Calculations on intermetallic Mo2Fe (space group Fmmm, orthorhombic) with r²SCAN yield a density of electronic states g(E) within roughly 0.2 eV on either side of the Fermi level of 0.625 states/eV per atom, a mean Fermi speed of 5.711 10⁵ m/s, an electron spin polarization in an energy window around EF of 19.15 % and a largest single-site spin moment (m_max) of 2.621 μB. With PBE, we obtain for intermetallic In2CuSn (space group P-3m1, trigonal) a density of electronic states g(E) within roughly 0.2 eV on either side of the Fermi level of 0.433 states/eV per atom. Calculations on ZrTi2N3 (space group I4/mmm) with PBE yield a density of electronic states g(E) within roughly 0.2 eV on either side of the Fermi level of 0.391 states/eV per atom. Calculations on Sn2Ge5Si (space group R3m) (-3% biaxial strain in the (0001) plane) with LDA yield a density of electronic states g(E) within roughly 0.2 eV on either side of the Fermi level of 0.210 states/eV per atom. With SCAN, we obtain for intermetallic NbW2 (space group I4/mmm, tetragonal) a density of electronic states g(E) within roughly 0.2 eV on either side of the Fermi level of 0.378 states/eV per atom and a mean Fermi speed of 8.375 10⁵ m/s. With r²SCAN, we obtain for the vanadium platinum sulfide VPtS4 (space group P2/m, monoclinic) (constrained to the TaPtS4 lattice) a density of electronic states g(E) within roughly 0.2 eV on either side of the Fermi level of 0.411 states/eV per atom, an electron spin polarization in an energy window around EF of 72.28 % and a largest single-site spin moment (m_max) of 1.186 μB. With revTPSS, we obtain for CdSnO2 (space group P4/mmm) (on the lattice of CdZnO2) a density of electronic states g(E) within roughly 0.2 eV on either side of the Fermi level of 0.162 states/eV per atom and a mean Fermi speed of 5.833 10⁵ m/s. With r²SCAN, we obtain for the sodium lanthanum lead oxide NaLaPb2O6 (space group P4/mmm, tetragonal) (remark: doubtful) a density of electronic states g(E) within roughly 0.2 eV on either side of the Fermi level of 0.032 states/eV per atom. With PBEsol, we obtain for ZrTaC2 (space group P4/mmm) a density of electronic states g(E) within roughly 0.2 eV on either side of the Fermi level of 0.283 states/eV per atom, a mean Fermi speed of 7.520 10⁵ m/s, a G_Hill of 206.7 GPa, an E_Hill of 500.7 GPa, an elastic stiffness constant C11 of 546.9 GPa and an elastic stiffness constant C12 of 199.4 GPa. Calculations on cobalt monoboride (space group Pnma, orthorhombic) (pressure: 10 GPa) with PBEsol (remark: doubtful) yield a density of electronic states g(E) within roughly 0.2 eV on either side of the Fermi level of 0.171 states/eV per atom. Calculations on intermetallic FePtPdNi (space group Pmmm, orthorhombic) ((001) in-plane biaxial strain of -3.6%) with rSCAN yield a density of electronic states g(E) within roughly 0.2 eV on either side of the Fermi level of 0.569 states/eV per atom, a mean Fermi speed of 4.095 10⁵ m/s, an electron spin polarization in an energy window around EF of -56.95 % and a largest single-site spin moment (m_max) of 3.542 μB. With PBEsol, we obtain for the cobalt platinum silicide CoPtSi2 (space group Pmc2_1, orthorhombic) (under +3.38% shear between [100] and [010]) a density of electronic states g(E) within roughly 0.2 eV on either side of the Fermi level of 0.232 states/eV per atom, an elastic strain energy of 5.900 meV atom⁻¹ and a tangential stress of 4.252 GPa.